{"formula": "BaCa2Cl6", "sg": "C2/c, monoclinic", "xc": "r²SCAN+rVV10", "density [g/cm³]": 2.92, "energy above competing phases [meV/atom]": 57, "cohesive energy [eV/atom]": 4.44}
{"formula": "Rb2YBiS4", "sg": "P2/m, monoclinic", "xc": "r²SCAN+rVV10", "density [g/cm³]": 4.48, "energy above competing phases [meV/atom]": 0, "cohesive energy [eV/atom]": 4.17}
{"formula": "NaGdF4", "sg": "P3, trigonal", "xc": "r²SCAN+rVV10", "density [g/cm³]": 5.77, "energy above competing phases [meV/atom]": -30, "cohesive energy [eV/atom]": 5.50}
{"formula": "Si2O3F2", "sg": "P321, trigonal", "xc": "PBE", "density [g/cm³]": 1.95, "cohesive energy [eV/atom]": 5.90}
{"formula": "SnMoF6", "sg": "R-3, rhombohedral", "xc": "r²SCAN+U", "density [g/cm³]": 4.17, "energy above competing phases [meV/atom]": 141}
{"formula": "Ac3BiSe3", "sg": "R3c", "xc": "r²SCAN+rVV10", "density [g/cm³]": 8.52, "energy above competing phases [meV/atom]": 13, "cohesive energy [eV/atom]": 5.22}
{"formula": "rokühnite (FeCl2·2H2O)", "xc": "r²SCAN+rVV10", "density [g/cm³]": 2.51, "energy above competing phases [meV/atom]": -11, "cohesive energy [eV/atom]": 3.63, "observed": "density 2.36 g/cm³ (monoclinic)"}
{"formula": "KFe3O6·2H2O", "sg": "P1, triclinic", "xc": "r2SCAN", "density [g/cm³]": 3.56, "energy above competing phases [meV/atom]": 41, "cohesive energy [eV/atom]": 4.28}